Simulation summary

Ta2N (space group P-31m)
functional: r²SCAN
square root of the Fermi-surface average of v_F²: 5.28 10⁵ m/s
Drude plasma frequency for E ∥ a: 3.25 eV
plasma frequency along the b axis: 3.25 eV
plasma frequency for light polarized along c: 5.17 eV

Tb₂Pt₃Al₅ (space group Cmc2₁)
functional: r²SCAN
density: 9.54 g/cm^3
energy relative to the most stable decomposition products: 31 meV atom⁻¹
DOS at EF: 0.44 per eV per atom

Zr₄ZnGa₃ (space group Pmm2)
functional: isotropic Eliashberg theory in r²SCAN
Tc (iso. Eliashberg, r2SCAN): 0.3 K

D03 Ti₃Nb
functional: r²SCAN, from the Fermi surface
⟨ωp⟩: 3.85 eV

beta-SrGe(PO₄)₂
functional: HSE
calculated energy band gap: 6.43 eV

Li6WO6 (space group R-3), no spin
functional: r²SCAN
formation energy: -2.31 eV per atom

Ba₂Si (space group Pnma)
functional: r²SCAN
V/N: 38.6 Å3/atom

Zn₂AuF₅ (space group Cmcm)
functional: r²SCAN0
ε∞: 2.56
lowest Γ-point optical vibrational wavenumber: -171 1/cm
max. Gamma-point phonon frequency (incl. LO/TO splitting): 516 1/cm